{"formula": "CaAgAs(410) surface", "sg": "#62", "xc": "r2SCAN", "ionization potential (IP) [eV]": 4.2}